DFT results

Cu2HgSiTe2S2 (Fmm2) | M08-HX (remark: doubtful) | calculated energy band gap 3.38 eV